DFT (LDA) gives the (110) surface of Ni2MnIn (space group Fm-3m) (6.4 Å film) a surface energy of 2.03 J/m2.
EAM (force field) gives the (0001) surface plane of α-Ti (space group P63/mmc) (18.6 Å film) a surface energy of 1.28 J/m2. Experiment gives Ti (P63/mmc) a mean surface energy of 1.7 J/m².
DFT-r2SCAN predicts that the (001) surface plane of TiMgN2 (space group Pnma) (7.1 Å film) (remark: doubtful: it includes the strain energy of another functional's geometry) has a surface energy of 1.58 J/m2.
DFT-PBEsol predicts that the (11-20) surface plane of ZrMgN2 (space group R-3m) (9.7 Å film) (remark: doubtful: it includes the strain energy of another functional's geometry) has a surface energy of 2.66 J/m2.
CHGNet 0.3.0 (machine-learned potential) gives the (100) surface of ZrO2 (space group P42/nmc) (9.1 Å film) a surface energy of 1.04 J/m2. Measurements on ZrO2 (tetragonal, P42/nmc) find a mean surface energy of 0.9 J/m² (powder, nanostructure, surface enthalpy, nanocrystalline, area from XRD crystallite size, oxide melt solution calorimetry).
DFT-PBEsol predicts that the (010) surface plane of TaLaBa2O6 (space group C2/m) (6.1 Å film) (remark: doubtful: it includes the strain energy of another functional's geometry) has a surface energy of 1.06 J/m2.
DFT-r2SCAN gives the (11-20) surface of Hf3NbC4 (space group R-3m) (8.1 Å film) (remark: doubtful: it includes the strain energy of another functional's geometry) a surface energy of 3.65 J/m2.
DFT-PBEsol gives the (001) surface plane of Ta2HfC3 (space group Immm) (14.4 Å film) (remark: doubtful: it includes the strain energy of another functional's geometry) a surface energy of 3.95 J/m2.
vdW-DF-cx gives the (11-20) surface plane of Zn2MgTe3 (space group P3m1) (8.9 Å film) (remark: doubtful: it includes the strain energy of another functional's geometry) a surface energy of 0.44 J/m2.
DFT-PBEsol predicts that the (11-20) surface plane of InCuO2 (space group P3m1) (7.0 Å film) has a surface energy of 0.77 J/m2.
DFT (LDA) predicts that the (001) surface plane of NiCoSi4 (space group C2/m) (6.4 Å film) has a surface energy of 2.11 J/m2.
PET-MAD-S 1.6 (machine-learned potential) predicts that the (111) surface plane of SnTl2Cl6 (space group Fm-3m) (11.9 Å film) has a surface energy of 0.08 J/m2.
DFT-r2SCAN gives the (001) surface plane of MnP-type PdGe (9.5 Å film) (remark: doubtful: it includes the strain energy of another functional's geometry) a surface energy of 1.33 J/m2.
MACE-MPA-0 (machine-learned potential) predicts that the (100) surface plane of La2BaCl8 (space group C2/m) (4.2 Å film) has a surface energy of 0.20 J/m2.
DFT-r2SCAN gives the (010) surface plane of AlScN2 (space group Pmmn) (6.5 Å film) (remark: doubtful: it includes the strain energy of another functional's geometry) a surface energy of 1.17 J/m2.
DFT-PBEsol predicts that the (010) surface plane of Pt2LaGeSi (space group Pmm2) (15.1 Å film) has a surface energy of 1.23 J/m2.
DFT-PBE gives the (100) surface plane of MnNaP (space group P4/nmm) (3.8 Å film) a surface energy of 0.87 J/m2.
DFT-r2SCAN gives the (110) surface plane of β-HgS (10.4 Å film) a surface energy of 0.24 J/m2.
revPBE predicts that the (0001) surface plane of hexagonal TaSi2 (4.4 Å film) (remark: doubtful: it includes the strain energy of another functional's geometry) has a surface energy of 2.05 J/m2.
DFT-PBE gives the (11-20) surface plane of PbSrCl4 (space group R-3m) (5.0 Å film) a surface energy of 0.13 J/m2.
DFT-PBEsol predicts that the (001) surface of rutile GeO2 (space group P42/mnm) (7.3 Å film) (remark: doubtful: it includes the strain energy of another functional's geometry) has a surface energy of 2.47 J/m2.
DFT-r2SCAN gives the (11-20) surface plane of rhombohedral CsGeCl3 (space group R3m) (3.9 Å film) a surface energy of 0.12 J/m2.
DFT-r2SCAN predicts that the (100) surface of IrNiGe2 (space group Pmn21) (5.4 Å film) (remark: doubtful: it includes the strain energy of another functional's geometry) has a surface energy of 1.72 J/m2.
PET-MAD-S 1.6 (machine-learned potential) predicts that the (110) surface plane of chalcopyrite SnBeAs2 (15.8 Å film) has a surface energy of 0.84 J/m2.
DFT-PBE gives the (010) surface plane of NbTaAsP (space group Imm2) (8.5 Å film) (remark: doubtful: it includes the strain energy of another functional's geometry) a surface energy of 2.57 J/m2.
DFT-r2SCAN predicts that the (001) surface plane of Ni4LuP2 (space group P42/mnm) (3.5 Å film) (remark: doubtful: it includes the strain energy of another functional's geometry) has a surface energy of 1.96 J/m2.
DFT (LDA) predicts that the (11-20) surface plane of AlIn2P2As (space group P3m1) (8.3 Å film) (remark: doubtful: it includes the strain energy of another functional's geometry) has a surface energy of 0.73 J/m2.
DFT (LDA) gives the (010) surface plane of ZrHfO4 (space group P21/m) (3.6 Å film) (remark: doubtful: it includes the strain energy of another functional's geometry) a surface energy of 1.41 J/m2.
PET-MAD-S 1.6 (machine-learned potential) predicts that the (10-11) surface plane of Al2Mg (space group P-3m1) (5.1 Å film) has a surface energy of 0.72 J/m2.
DFT-PBEsol predicts that the (100) surface plane of Pd2GeSi (space group Pmn21) (5.2 Å film) has a surface energy of 1.38 J/m2.
DFT-PBEsol gives the (100) surface plane of GaIn2As2Sb (space group Imm2) (4.3 Å film) a surface energy of 0.46 J/m2.
DFT-PBEsol gives the (100) surface plane of CoFeAs2 (space group Pmn21) (5.1 Å film) (remark: doubtful) a surface energy of 1.92 J/m2.